{"formula": "Ca4Cr6O13", "sg": "I-43m", "xc": "PBE+U", "net spin moment [μB/atom]": 0.78}